{"formula": "V2Al3", "sg": "C2/m", "case": "neutral V vacancy, 30-atom cell", "xc": "DFT-r2SCAN", "mean radial displacement of the defect's first coordination shell (positive outward) [angstrom]": -0.043, "maximum host-atom displacement [angstrom]": 0.230}
{"formula": "Sr4STe2Se", "sg": "Cmmm", "xc": "DFT-r2SCAN", "enthalpy of mixing ΔH_mix from the Cmmm end members Sr4SSe3 and Sr4STe3 [meV per atom]": 40.58}
{"formula": "Ti3Ir4In", "sg": "P4/mmm, tetragonal", "case": "Hg(In) defect, on 1 of 4 sublattice sites", "xc": "DFT-r2SCAN", "cell length a [angstrom]": 4.146, "c-axis lattice parameter [angstrom]": 7.130, "doped-site bond distance d_avg, averaged over the 12 nearest neighbours [angstrom]": 2.835, "ΔV/V (per-atom volumes) [%]": 0.025}
{"formula": "AlGeTe3", "sg": "P-31m, trigonal", "xc": "rVV10", "remark": "doubtful", "hole conductivity effective mass (directional harmonic mean) [m_0]": 0.543}
{"formula": "vanadium diselenide", "case": "I(Se) defect in a sheet, 4.17% I substitution", "xc": "DFT-PBEsol", "remark": "doubtful", "workfunction [eV]": 5.25}
{"formula": "VAu6Cu", "sg": "Pmmm, orthorhombic", "case": "neutral vanadium antisite on the copper site, 32-atom cell, μi = μi(pure element)", "xc": "AM05", "remark": "doubtful: it includes the strain energy of another functional's geometry", "defect formation enthalpy ΔHf [eV]": 0.62}
{"formula": "TiSi4C5", "sg": "Imm2", "case": "B substituting for C (next to 4 Si), 1 in 25", "xc": "r2SCAN+SOC", "remark": "doubtful: it includes the strain energy of another functional's geometry", "substitutional energy [eV]": 2.38}
{"formula": "MgLa2Pt2Al3 (010) surface", "sg": "Cm, monoclinic", "case": "thickness t = 4.3 Å", "xc": "DFT-r2SCAN", "workfunction [eV]": 3.41}